{"formula": "HfSe2S", "sg": "P21/m, No. 11", "xc": "r²SCAN+rVV10", "formation energy per atom [eV/atom]": -1.27}